Computed values

Compound & Symmetry & Case & Theory & Remark & Result & measured \\
\hline
Nb1 O4 Sb1 & Cmc2₁ & (001) plane strained biaxially by +1.6%, remaining dimensions unchanged & HSE06 & - & calculated VBM–CBM gap 3.3 eV & unstrained Nb1 O4 Sb1 (Pna21): band gap = 3.1 eV (powder) \\
C40 VSi2 & P6222 & - & MACE-MPA-0 (machine-learned potential) & without LO-TO splitting & highest Γ-point phonon frequency 401 1/cm & - \\
Hg2 Se1 Te2 Zn1 & P3m1 & - & r2SCAN+D3(BJ) & - & mean atomic volume 31 Å³/atom & - \\
Sb1 Ta2 Ti1 & Ama2 & - & LDA & doubtful: the average over energy may be far from the value at the Fermi level itself, and can even change the other way & near-Fermi-level density of states (DOS, window half-width ≈ 0.2 eV) 1.093 states/eV per atom & - \\